| Formula | Symmetry | System | Functional | Result |
|---|---|---|---|---|
| Nb2 Se1 Te2 | #11 | - | Eliashberg theory (on r²SCAN's linear response, with PBEsol's spin-orbit correction) | clean-limit coherence length (r2SCAN, with any SOC correction) 35 nm; product λ⟨ω²⟩ of EPC constant and mean square phonon frequency 163 meV²; r2SCAN logarithmically averaged phonon energy ħω_log, with the spin-orbit coupling correction if any 10.1 meV |
| BaPd4Bi2 | I4/mcm | - | Eliashberg theory (on r²SCAN's linear response, with PBEsol's spin-orbit correction) | clean-limit coherence length (r2SCAN, with any SOC correction) 114 nm; r2SCAN λ⟨ω²⟩ with spin-orbit correction where applied 52 meV²; r2SCAN logarithmically averaged phonon energy ħω_log, with the spin-orbit coupling correction if any 5.1 meV |
| In3 Sb1 Se2 | #139 | - | Eliashberg theory (on r²SCAN's linear response, with PBEsol's spin-orbit correction) | clean-limit coherence length (r2SCAN, with any SOC correction) 221 nm; r2SCAN λ⟨ω²⟩ with spin-orbit correction where applied 88 meV²; ω_log 9.5 meV |
| Ta2Te | P4/nmm | - | Eliashberg theory (on r²SCAN's linear response, with PBEsol's spin-orbit correction) | clean-limit coherence length (r2SCAN, with any SOC correction) 21 nm; r2SCAN λ⟨ω²⟩ with spin-orbit correction where applied 170 meV²; r2SCAN logarithmically averaged phonon energy ħω_log, with the spin-orbit coupling correction if any 11.4 meV |
| N1 Sn1 Ti3 | #63 | spin-orbit: if heavy | Eliashberg theory (on r²SCAN's linear response, with PBEsol's spin-orbit correction) | clean-limit coherence length (r2SCAN, with any SOC correction) 1207 nm; r2SCAN λ⟨ω²⟩ with spin-orbit correction where applied 335 meV² |
| hexagonal Laves phase MgIr2 | - | - | Eliashberg theory (on r²SCAN's linear response, with PBEsol's spin-orbit correction) | clean-limit coherence length (r2SCAN, with any SOC correction) 134 nm; r2SCAN λ⟨ω²⟩ with spin-orbit correction where applied 137 meV²; r2SCAN logarithmically averaged phonon energy ħω_log, with the spin-orbit coupling correction if any 12.2 meV |
| ordered Ta0.5Nb0.5C | #166 | - | Eliashberg theory (on r²SCAN's linear response, with PBEsol's spin-orbit correction) | clean-limit coherence length (r2SCAN, with any SOC correction) 44 nm; r2SCAN λ⟨ω²⟩ with spin-orbit correction where applied 1264 meV²; ω_log 22.9 meV |
| Sn1 Ta1 Ti2 | #63 | - | Eliashberg theory (on r²SCAN's linear response, with PBEsol's spin-orbit correction) | clean-limit coherence length (r2SCAN, with any SOC correction) 202 nm; product λ⟨ω²⟩ of EPC constant and mean square phonon frequency 236 meV²; r2SCAN logarithmically averaged phonon energy ħω_log, with the spin-orbit coupling correction if any 18.4 meV |
| beta-Sn | #141 | - | Eliashberg theory (on r²SCAN's linear response, with PBEsol's spin-orbit correction) | clean-limit coherence length (r2SCAN, with any SOC correction) 291 nm; r2SCAN λ⟨ω²⟩ with spin-orbit correction where applied 82 meV²; r2SCAN logarithmically averaged phonon energy ħω_log, with the spin-orbit coupling correction if any 8.7 meV |
| Pt1 Te1 | #166 | spin-orbit: if heavy | Eliashberg theory (on r²SCAN's linear response, with PBEsol's spin-orbit correction) | clean-limit coherence length (r2SCAN, with any SOC correction) 3082 nm; r2SCAN λ⟨ω²⟩ with spin-orbit correction where applied 65 meV² |
| Hf2 N3 Sc1 | #164 | - | Eliashberg theory (on r²SCAN's linear response, with PBEsol's spin-orbit correction) | clean-limit coherence length (r2SCAN, with any SOC correction) 185 nm; r2SCAN λ⟨ω²⟩ with spin-orbit correction where applied 1018 meV²; ω_log 29.6 meV |